Simulation summary

## 1T-PtS2 (space group P-3m1)
HSE06 results
theoretical E_g (direct): 2.00 eV

## CuC6O2NH4 (space group Fdd2)
HSE06 results
theoretical E_g (direct): 2.20 eV